First-principles data

We ran DFT-r2SCAN on an O atom (bonded to 1 In, 2 Ga and 1 Zn; 3.44 Å from the defect) at an O vacancy (charge 0; the missing O was bonded to 2 In and 1 Zn; nearest metals In at 1.6 Å, In at 1.7 Å, Zn at 2.2 Å, Ga at 3.2 Å and Zn at 3.3 Å) in InGaZnO₄ (amorphous, low density, 5.24 g/cm³) (remark: not checked against measurements; a learned potential made the glass; with the core hole its sign may differ) and found that its ΔE_B(O 1s, initial state) with respect to the pristine-film O average is -0.40 eV and its initial-state contribution to the O 1s binding energy shift, referenced to the same atom with no defect present is -0.19 eV.